NbWS2Se2 [P-3m1, trigonal]
functional: r2SCAN+D3(BJ)
volume: 19.9 Å³/atom

Sr2Cu3O5 [Cmmm, orthorhombic], -2% biaxial strain in the (010) plane
functional: PBEsol
volume: 12.6 Å³/atom

Sr2RuAlO6 [Fm-3m, cubic]
functional: MACE-MPA-0 (machine-learned potential)
remark: not the ground state
volume: 11.8 Å³/atom

K2CdSnI6 [R3, rhombohedral], -2% biaxial strain in the (0001) plane
functional: PBEsol
volume: 40.7 Å³/atom

Pt2Ni3Pb4 [P3m1]
functional: HSEsol
volume: 18.2 Å³/atom

Sr2Mo2CP2 [C2/m], +2% biaxial strain in the (100) plane
functional: MACE-MPA-0 (machine-learned potential)
volume: 20.5 Å³/atom

WVSSe3 [P3m1, trigonal]
functional: r2SCAN+rVV10
volume: 19.7 Å³/atom

LaAu2Cd2 [I4/mmm]
functional: PBEsol
volume: 22.7 Å³/atom

W2MoSiC4 [P3m1, trigonal], P3m1 order with 10% unlike pairs
functional: PBEsol
volume: 11.9 Å³/atom

Ag4Ru5 [I4/mmm]
functional: PBEsol
volume: 14.8 Å³/atom

Hg2CrAl3O8 [R-3m]
functional: r²SCAN
volume: 11.0 Å³/atom

IrNiPd4 [Amm2, orthorhombic]
functional: r²SCAN
volume: 14.4 Å³/atom

Cu2MoCl6 [R-3]
functional: rev-vdW-DF2
volume: 21.6 Å³/atom

CoCu [R-3m, rhombohedral], at 10 GPa
functional: PET-OMat-S (machine-learned potential)
volume: 10.7 Å³/atom

Hf2Al2C3 [C2/m, monoclinic]
functional: r²SCAN
volume: 12.6 Å³/atom

Cd3PdGa3Sn2 [P-62m, hexagonal]
functional: PET-MAD-S 1.6 (machine-learned potential)
volume: 21.2 Å³/atom